Calculated properties

formula  space group  system  measured  functional  remark  net magnetization [μ_B/atom]
rhombohedral Ni₃Pt  R3̄m  [11̄00]–[0001] shear strain: +4.5%  unstrained Ni0.75Pt0.25 (alloy): saturation moment per atom 0.44 μB  HSE  doubtful: the cell isn't fully relaxed  0.77